First-principles data

Crystal; Symmetry; Case; Theory; Remark; Result
CS2; Pnma; -; DD-RSH-CAM; -; calculated minimum vertical band gap 6.094 eV
Ag2 Al1 Bi1 O4; P2/m, No. 10; -; optB86b-vdW; doubtful; hole conductivity effective mass (directional harmonic mean) 0.848 m_0
Hg1 Mg3 Se3 Te1; P3m1, No. 156; -; PET-OMat-S (machine-learned potential); -; "C44 12.64 GPa; ν_H 0.350; longitudinal acoustic velocity (polycrystalline average) 3.607 km/s; shear sound speed (polycrystalline) 1.733 km/s; Debye characteristic temperature from elastic data 188.0 K"
Al1 O3 V1; P63/mmc, No. 194; spins parallel; DFT-LDA; -; maximum local spin moment 1.817 Bohr magnetons